| crystal | symmetry | case | theory | remark | result |
|---|---|---|---|---|---|
| Pb2SnBr6 | R-3m | neutral Sn vacancy, 36-atom cell, from the pure elements | DFT-r2SCAN | doubtful: it includes the strain energy of another functional's geometry | formation energy 1.42 eV |
| YHg3 | P63/mmc | - | TM | - | D(E) averaged from about 0.4 eV below to about 0.4 eV above EF 0.525 states/eV per atom |